crystal & system & theory & remark & result \\
\hline
amorphous Ga-Zn oxide (Ga:Zn = 1:5) & Zn atom (bonded to 4 O; 3.04 Å from the defect) at interstitial H (charge -1; as a hydroxyl; nearest metals Zn at 2.3 Å, Zn at 2.5 Å, Zn at 2.8 Å, Zn at 3.0 Å and Zn at 3.4 Å) & r2SCAN & such values missed their lab check; a learned potential made the glass; metals trap two of the electrons, and in HSE06 such forms are almost never as stable as charge +1; includes a lasting rearrangement of the glass & zinc-67 quadrupolar coupling C_Q 21.3 MHz; EFG asymmetry parameter η 0.46 \\
a-In-Zn-O (cation ratio In:Zn = 1:5) & Zn atom (bonded to 3 O; to 4 O without the defect; 1.67 Å from the defect) at an O vacancy (charge 0; the missing O was bonded to 4 Zn; nearest metals Zn at 1.7 Å, Zn at 1.7 Å, Zn at 1.8 Å, Zn at 2.4 Å and Zn at 3.2 Å) & HSE06 on r2SCAN geometries & such values missed their lab check; a learned potential made the glass & zinc-67 quadrupolar coupling C_Q 13.8 MHz \\
a-Ga-Zn-O (cation ratio Ga:Zn = 1:1) & Zn atom (neighbours O at 1.93, 1.93 and 2.06 Å; H at 1.74 Å; nearest metal Zn at 2.76 Å; 1.74 Å from the defect) at interstitial H (charge -1; as H on metal; nearest metals Zn at 1.7 Å, Zn at 1.8 Å, Zn at 2.3 Å, Zn at 2.4 Å and Zn at 2.7 Å) & HSE06 on r2SCAN geometries & such values missed their lab check; a learned potential made the glass; usually not the lowest form at this charge; includes a lasting rearrangement of the glass & zinc-67 quadrupolar coupling C_Q -26.3 MHz; EFG asymmetry parameter η 0.41 \\
a-Ga-Zn-O (cation ratio Ga:Zn = 1:2) & Zn atom (with a share of the trapped electrons; neighbours O at 1.97, 2.02 and 2.18 Å; nearest metal Zn at 2.45 Å; 1.6 Å from the defect) at an O vacancy with one H 3.9 Å away (charge -1; as H on metal; the missing O was bonded to 1 Ga and 3 Zn; the metals nearest to the vacant site are Zn at 1.5 Å, Zn at 1.6 Å, Zn at 1.8 Å, Zn at 2.0 Å and Zn at 3.3 Å) & HSE06 on r2SCAN geometries & such values missed their lab check; a learned potential made the glass; metals trap two of the electrons, and in HSE06 such forms are almost never as stable as charge +1 & zinc-67 quadrupolar coupling C_Q -22.2 MHz; EFG asymmetry parameter η 0.72 \\